Calculated properties

[HISS] In interstitial near the interface of noncrystalline SiO₂ on noncrystalline InGaZnO₄ (model 2), distance to interface 2 = 3.7 Å, in a-SiO₂, CN(O) = 4 at q = +3, CN(O) = 1 at q = +1 (remark: one site in one model; shallow levels aren't counted; includes a wider rearrangement of the stack): equilibrium charge state for E_F = E_VBM of a-InGaZnO₄ = 3 e, charge state of lowest formation energy at the conduction band minimum of amorphous InGaZnO₄ = 1 e